DFT results

Mg3Au12In (P4/mmm), Li substitutional on Au (Li_Au) (site 4 of 5), 1 in every 24 substituted by MACE-MPA-0 (machine-learned potential) => substitution energy -0.6 eV
Ca10LiIn (P-1) by HISS => volume 40 Å³ per atom